LDA gives tetragonal Zr-In-Al compound Zr<sub>3</sub>In<sub>2</sub>Al (#123) an electronic density of states near the Fermi level (within about 0.4 eV) of 0.710 states/eV per atom.
MS-B86bl gives the point defect Vac<sub>Ta</sub><sup>0</sup> (site 3 of 3) in tetragonal Ta<sub>3</sub>Mo<sub>2</sub>Cr<sub>3</sub>N<sub>4</sub> (tantalum molybdenum chromium nitride) (#99) (48-atom host supercell) (remark: doubtful) an electronic density of states near the Fermi level (within about 0.4 eV) of 0.367 states/eV per atom, a spin polarization near the Fermi level of -5.90 %, a net spin magnetization integrated over the cell of 7.646 Bohr magnetons and a largest local magnetic moment (spin contribution) of 2.315 Bohr magnetons.
AM05 predicts that the point defect Ta<sub>Ca</sub> in tetragonal Ca-Mg-La compound CaMgLa<sub>2</sub> (#123) (1 out of 8) has an electronic density of states near the Fermi level (within about 0.4 eV) of 1.277 states/eV per atom.
HISS gives the point defect Rh<sub>Co</sub> in cubic Hf-Co-Ag compound HfCo<sub>4</sub>Ag (#216) (1 out of 16) an electronic density of states near the Fermi level (within about 0.4 eV) of 0.316 states/eV per atom, a spin polarization near the Fermi level of -1.07 % and a largest local magnetic moment (spin contribution) of 2.037 Bohr magnetons.
r2SCAN predicts that Al substituting for B in MoB3 (R-3m) (1 in 24) has an electronic density of states near the Fermi level (within about 0.4 eV) of 0.135 states/eV per atom.
rVV10 gives Bi substituting for Mn in Ge2MnTe4 (R-3m) (1 in 4) an electronic density of states near the Fermi level (within about 0.4 eV) of 0.417 states/eV per atom, a spin polarization near the Fermi level of 28.57 %, a net spin magnetization integrated over the cell of 9.093 Bohr magnetons and a largest local magnetic moment (spin contribution) of 3.418 Bohr magnetons.
optB88-vdW gives the point defect Ge<sub>Al</sub><sup>0</sup> in tetragonal YAlGe (yttrium aluminum germanide) (#139) (30-atom host supercell) an electronic density of states near the Fermi level (within about 0.4 eV) of 0.423 states/eV per atom.
SCAN+rVV10 gives ZrTa4C5 (I4/mmm) an electronic density of states near the Fermi level (within about 0.4 eV) of 0.285 states/eV per atom.
r2SCAN predicts that hexagonal TaCrAlC (tantalum chromium aluminum carbide) (#187) has an electronic density of states near the Fermi level (within about 0.4 eV) of 0.419 states/eV per atom, a spin polarization near the Fermi level of 20.09 % and a largest local magnetic moment (spin contribution) of 1.958 Bohr magnetons.
PBEsol predicts that the point defect B<sub>i</sub><sup>0</sup> in rhombohedral Y<sub>8</sub>PtSe<sub>3</sub>S<sub>4</sub> (#166) (32-atom host supercell) has an electronic density of states near the Fermi level (within about 0.4 eV) of 0.446 states/eV per atom.
r2SCAN gives a neutral Ni vacancy (site 1 of 2) in Ni (R-3m) (27-atom cell) an electronic density of states near the Fermi level (within about 0.4 eV) of 1.109 states/eV per atom, a spin polarization near the Fermi level of -72.51 %, a net spin magnetization integrated over the cell of 18.18 Bohr magnetons and a largest local magnetic moment (spin contribution) of 0.820 Bohr magnetons.
HSE06 predicts that the point defect Au<sub>Ag</sub> (next to 8 Ag, 2 In and 2 Sb) in tetragonal Ag<sub>6</sub>InSb (silver indium antimonide) (#123) (1 out of 24) has an electronic density of states near the Fermi level (within about 0.4 eV) of 0.232 states/eV per atom.
LDA gives a neutral B interstitial in LiNiH3 (Pm-3m) (40-atom cell) an electronic density of states near the Fermi level (within about 0.4 eV) of 0.141 states/eV per atom.
SCAN+rVV10 gives Ti substituting for Y in YFeAl4 (Pmma) (1 in 4) an electronic density of states near the Fermi level (within about 0.4 eV) of 0.434 states/eV per atom.
PBEsol predicts that hexagonal InVSe<sub>2</sub> (indium vanadium selenide) (#187) has an electronic density of states near the Fermi level (within about 0.4 eV) of 0.531 states/eV per atom.
PBEsol predicts that W substituting for Nb (site 1 of 2) in NbMo3N4 (P3m1) (16.7% W) has an electronic density of states near the Fermi level (within about 0.4 eV) of 0.369 states/eV per atom.
PBEsol predicts that the point defect Zn<sub>Ni</sub> (site 3 of 4) in monoclinic Ca-Y-Ni compound CaY<sub>3</sub>Ni<sub>8</sub> (#8) (1 out of 24) has an electronic density of states near the Fermi level (within about 0.4 eV) of 0.718 states/eV per atom.
HSE06+D3(BJ) predicts that the point defect Ti<sub>Pt</sub><sup>0</sup> (site 2 of 2) in trigonal TiPt<sub>3</sub>Se<sub>8</sub> (titanium platinum selenide) (#164) (36-atom host supercell) has an electronic density of states near the Fermi level (within about 0.4 eV) of 0.146 states/eV per atom.
HISS predicts that the point defect Vac<sub>S</sub><sup>0</sup> (site 2 of 3) in orthorhombic TaMoS<sub>3</sub>Te (#44) (24-atom host supercell) (remark: doubtful: the cells may differ in a second way, such as a distortion that only some of them made, so their differences needn't come from the stated change) has an electronic density of states near the Fermi level (within about 0.4 eV) of 0.270 states/eV per atom.
r2SCAN predicts that a neutral In-on-Mg antisite in SrMg4In8 (C2/m) (26-atom cell) has an electronic density of states near the Fermi level (within about 0.4 eV) of 0.402 states/eV per atom.
HSE06 gives the point defect Zr<sub>Ti</sub> in hexagonal TiPdSi (titanium palladium silicide) (#189) (1 out of 9) an electronic density of states near the Fermi level (within about 0.4 eV) of 0.399 states/eV per atom.
HSE06 gives the point defect Vac<sub>Al</sub><sup>0</sup> (site 1 of 2) in tetragonal Mg-La-Al compound MgLa<sub>12</sub>Al<sub>3</sub> (#123) (32-atom host supercell) an electronic density of states near the Fermi level (within about 0.4 eV) of 1.111 states/eV per atom.
WC predicts that the point defect Vac<sub>Te</sub><sup>0</sup> (site 2 of 2) in trigonal Pt<sub>3</sub>SeTe<sub>5</sub> (#157) (27-atom host supercell) has an electronic density of states near the Fermi level (within about 0.4 eV) of 0.411 states/eV per atom.
optPBE-vdW gives the point defect Hf<sub>Zr</sub> in hexagonal Sc-Zr-Al compound Sc<sub>2</sub>ZrAl<sub>6</sub> (#191) (1 out of 6) an electronic density of states near the Fermi level (within about 0.4 eV) of 0.386 states/eV per atom.
HSE06 predicts that the point defect Ga<sub>Al</sub> (site 1 of 2) in tetragonal Ti-Nb-Al compound TiNbAl<sub>2</sub> (#119) (1 out of 18) has an electronic density of states near the Fermi level (within about 0.4 eV) of 0.479 states/eV per atom.
r2SCAN+rVV10+SOC gives tetragonal Hf-Zr-Nb-Sn compound HfZrNb<sub>2</sub>Sn<sub>2</sub> (#107) an electronic density of states near the Fermi level (within about 0.4 eV) of 0.551 states/eV per atom.
r2SCAN+SOC gives the point defect Zn<sub>Au</sub><sup>0</sup> in orthorhombic Au-Cu-Zn compound Au<sub>2</sub>Cu<sub>3</sub>Zn<sub>3</sub> (#47) (32-atom host supercell) an electronic density of states near the Fermi level (within about 0.4 eV) of 0.265 states/eV per atom.
r2SCAN gives the point defect Sb<sub>Pd</sub> in hexagonal TiPdGe (titanium palladium germanide) (#189) (1 out of 9) an electronic density of states near the Fermi level (within about 0.4 eV) of 0.649 states/eV per atom.
vdW-DF3-opt1 predicts that Cr<sub>2</sub>GaC MAX phase (#194) has an electronic density of states near the Fermi level (within about 0.4 eV) of 0.913 states/eV per atom.
PBEsol predicts that monoclinic Nb<sub>4</sub>IrPd<sub>3</sub>Si<sub>4</sub> (niobium iridium palladium silicide) (#6) has an electronic density of states near the Fermi level (within about 0.4 eV) of 0.529 states/eV per atom.
r2SCAN gives tetragonal CaCu<sub>8</sub>As<sub>4</sub> (calcium copper arsenide) (#87) an electronic density of states near the Fermi level (within about 0.4 eV) of 0.296 states/eV per atom.
SOGGA gives the point defect Ge<sub>In</sub> in CsCl-type RhIn (#221) (1 out of 16) an electronic density of states near the Fermi level (within about 0.4 eV) of 0.552 states/eV per atom.